Computed values

At the r2SCAN+rVV10 level, antifluorite Ir₂P (100) on a tetragonal BaCu₂O₂ (001) substrate (remark: this method failed a lab check: work of separation) shows a separation work of 2.12 J m⁻². At the r2SCAN+rVV10 level, Cr (110) on MgF₂ (101) (rutile type) (remark: this method failed a lab check: a work of adhesion's change between two substrates) shows an ideal work of separation (W_sep) of 0.790 J m⁻², an effective work of adhesion min(W_sep, 2γ_metal) of 0.791 J m⁻² and a contact angle θ of 138 degrees. According to r2SCAN+rVV10 with HSE06 band edges, a BN/GaS heterobilayer has a conduction band lineup (BN measured from GaS) of 2.45 eV. At the r²SCAN level, amorphous Si₀.₇Al₀.₃O₁.₈₅ on GaN (remark: a learned potential made the glass) shows a density ρ of the insulating film of 2.29 g/cc and an ε_inf (insulator) of 2.20. According to r2SCAN+rVV10 with HSE06 band edges, trigonal CaI₂ (0001) grown on zinc-blende AlSb (111)B has a valence band lineup (CaI₂ measured from AlSb) of -1.33 eV and a conduction band lineup (CaI₂ measured from AlSb) of 1.40 eV. At the DD-r2SCANH with spin-orbit coupling level, NbTaMgBa₃O₉ (space group P3m1) shows a calculated bandgap of 5.38 eV. At the r2SCAN+rVV10 with HSE06 band edges level, orthorhombic PdSe₂ (001) grown on cubic BAs (110) shows a valence band lineup (PdSe₂ measured from BAs) of 0.246 eV. At the r2SCAN+rVV10 level, cubic Si (110) on an orthorhombic BaSiO₃ (001) substrate shows a separation work of 0.941 J m⁻², a shortest distance across the interface of 1.78 Å and an interface dipole of 3.32 eV.